* Bi2AsS3 (space group P-3m1), under 1 GPa: DFT-LDA (remark: doubtful) electronic DOS g(EF) 0.504 states/eV per atom
* TaCr2MoCN3 (space group P3m1): WC electronic DOS g(EF) 0.381 states/eV per atom
* TiCoCu2 (space group P4mm): DFT (PBEsol) electronic DOS g(EF) 0.474 states/eV per atom, mean magnitude of the group velocity on the Fermi surface 3.365 10⁵ m/s
* Pb2BiPO6 (space group P4/mmm), lattice parameters set to Pb2BiVO6 values: r2SCAN meta-GGA electronic DOS g(EF) 0.166 states/eV per atom
* MnWSb2 (space group P-3m1), at 1.5 GPa: DFT (PBEsol) (remark: doubtful: it relaxed to a cell whose proportions differ from the given one's by over 8%) electronic DOS g(EF) 0.821 states/eV per atom, mean magnitude of the group velocity on the Fermi surface 2.928 10⁵ m/s, maximum spin magnetic moment on a single atom 0.000 Bohr magnetons
* CuZnInSb2 (space group Pmmm), under 6 GPa: r2SCAN meta-GGA (remark: doubtful) electronic DOS g(EF) 0.421 states/eV per atom
* Ta2MoGa (space group Fm-3m), lattice parameters set to Ta2MoLi values: DFT-LDA electronic DOS g(EF) 1.271 states/eV per atom, mean magnitude of the group velocity on the Fermi surface 2.945 10⁵ m/s
* SnSTe (space group R3m), lattice parameters set to MoSTe values: PBE+D3(BJ) electronic DOS g(EF) 0.484 states/eV per atom, mean magnitude of the group velocity on the Fermi surface 9.338 10⁵ m/s
* CuW3 (space group Fm-3m): RPBE electronic DOS g(EF) 1.175 states/eV per atom
* TiP (space group P63/mmc): DFT (PBEsol) electronic DOS g(EF) 0.954 states/eV per atom, electron spin polarization in an energy window around EF 8.55 %, maximum spin magnetic moment on a single atom 0.152 Bohr magnetons
* ZrTaNbVC4 (space group R3m), +1% biaxial strain in the (0001) plane: r2SCAN+D3(BJ)-ATM+SOC electronic DOS g(EF) 0.424 states/eV per atom
* ZrNbN2 (space group I41/amd), (001) biaxial strain, ε = +3%: r2SCAN meta-GGA electronic DOS g(EF) 0.442 states/eV per atom
* LiVSe2 (space group R-3m), under 2 GPa: DFT (PBEsol) electronic DOS g(EF) 1.410 states/eV per atom, mean magnitude of the group velocity on the Fermi surface 0.876 10⁵ m/s, electron spin polarization in an energy window around EF 99.95 %, maximum spin magnetic moment on a single atom 1.826 Bohr magnetons
* AgIn2N (space group P4/mmm): DFT-LDA electronic DOS g(EF) 0.367 states/eV per atom
* Mg2LiIr3In2 (space group P-4m2), lattice parameters set to Mg2LiNi3In2 values: DFT (PBEsol) electronic DOS g(EF) 0.239 states/eV per atom
* Gd2Au2GaBi (space group P-6m2): PBE+U electronic DOS g(EF) 0.540 states/eV per atom, electron spin polarization in an energy window around EF 17.74 %, maximum spin magnetic moment on a single atom 7.001 Bohr magnetons
* Y2MnIrPb2 (space group P-4m2), lattice parameters set to Y2MnCoPb2 values: RPBE electronic DOS g(EF) 0.685 states/eV per atom, electron spin polarization in an energy window around EF 59.10 %, maximum spin magnetic moment on a single atom 3.779 Bohr magnetons
* Si4Ge3C (space group P-43m): DFT-LDA electronic DOS g(EF) 0.041 states/eV per atom
* Ta2MoHg (space group Fm-3m): r2SCAN+SOC (remark: doubtful) electronic DOS g(EF) 0.162 states/eV per atom
* VMoSe3S (space group P3m1), under 1 GPa: DFT-LDA electronic DOS g(EF) 0.563 states/eV per atom, electron spin polarization in an energy window around EF -14.16 %, maximum spin magnetic moment on a single atom 0.305 Bohr magnetons
* TiV (space group Cmmm), lattice parameters set to TiNb values: LDA+SOC electronic DOS g(EF) 2.523 states/eV per atom, mean magnitude of the group velocity on the Fermi surface 2.500 10⁵ m/s, maximum spin magnetic moment on a single atom 0.000 Bohr magnetons
* WVS2Te2 (space group P3m1): PBE+D3(BJ) electronic DOS g(EF) 0.277 states/eV per atom, electron spin polarization in an energy window around EF -50.93 %, maximum spin magnetic moment on a single atom 0.644 Bohr magnetons
* Fe2CoNi (space group P4/mmm): r2SCAN+rVV10 electronic DOS g(EF) 0.898 states/eV per atom, mean magnitude of the group velocity on the Fermi surface 3.706 10⁵ m/s, maximum spin magnetic moment on a single atom 2.844 Bohr magnetons
* cubic perovskite BaRuO3: DFT (PBEsol) electronic DOS g(EF) 0.662 states/eV per atom, electron spin polarization in an energy window around EF 4.24 %, maximum spin magnetic moment on a single atom 0.589 Bohr magnetons
* HfTi2NiSi4 (space group Pm), at 20 GPa: DFT (PBE) electronic DOS g(EF) 0.438 states/eV per atom
* MnCo2 (space group P-3m1): LAK electronic DOS g(EF) 1.461 states/eV per atom, mean magnitude of the group velocity on the Fermi surface 3.067 10⁵ m/s
* ReTe2 (space group P-3m1): rev-vdW-DF2 electronic DOS g(EF) 0.562 states/eV per atom, mean magnitude of the group velocity on the Fermi surface 3.740 10⁵ m/s, electron spin polarization in an energy window around EF 89.77 %, maximum spin magnetic moment on a single atom 1.007 Bohr magnetons, total energy with respect to the R3m structure 106.4 meV/atom
* TiTaC2 (space group R-3m): DFT (PBE) electronic DOS g(EF) 0.297 states/eV per atom, mean magnitude of the group velocity on the Fermi surface 7.340 10⁵ m/s
* GaAs (space group P63/mmc): DFT (PBE) electronic DOS g(EF) 0.432 states/eV per atom, mean magnitude of the group velocity on the Fermi surface 8.072 10⁵ m/s, relative energy vs. the sphalerite-type polymorph 334.0 meV/atom
* TaSiC2 (space group P63mc), at 9 GPa: DFT (PBE) electronic DOS g(EF) 0.361 states/eV per atom
* Ta2MoIn (space group Fm-3m): DFT-LDA electronic DOS g(EF) 1.508 states/eV per atom, mean magnitude of the group velocity on the Fermi surface 2.352 10⁵ m/s
* C15 ZrV2: revTPSS electronic DOS g(EF) 2.066 states/eV per atom